DFT results

## amorphous In-Ga oxide (In:Ga = 1:5), Ga atom (bonded to 5 O; 2.59 Å from the defect) at interstitial H (charge +1; as a hydroxyl; nearest metals Ga at 2.5 Å, In at 2.6 Å, Ga at 2.6 Å, In at 2.6 Å and Ga at 2.7 Å)
LAK on r²SCAN geometries results
remark: such values missed their lab check; a learned potential made the glass
nuclear quadrupole coupling constant C_Q of ⁷¹Ga: 9.3 MHz

## amorphous oxide of Ga and Zn in the atomic ratio 2:1, Ga atom (bonded to 4 O; 3.21 Å from the defect) at an O vacancy holding two H (charge 0; as two H on metals; the missing O was bonded to 2 Ga and 1 Zn; nearest metals Ga at 1.7 Å, Ga at 1.9 Å, Zn at 2.0 Å, Zn at 3.0 Å and Ga at 3.1 Å)
LAK on r²SCAN geometries results
remark: such values missed their lab check; a learned potential made the glass
nuclear quadrupole coupling constant C_Q of ⁷¹Ga: -12.6 MHz